Calculated properties

We ran SevenNet-l3i5 (machine-learned potential) on ZrTa in Cmmm and found that its formation energy from the elements is 0.2 eV atom⁻¹.
We ran LDA on MnZnS2 in P4/mmm and found that its electronic density of states near the Fermi level (within about 0.2 eV) is 0.418 states/eV per atom, its mean Fermi speed is 5.501 10⁵ m/s, its spin polarization near the Fermi level is -28.58 %, its G_Hill is 52.32 GPa, its E_VRH is 131.3 GPa and its C11 is 161.3 GPa.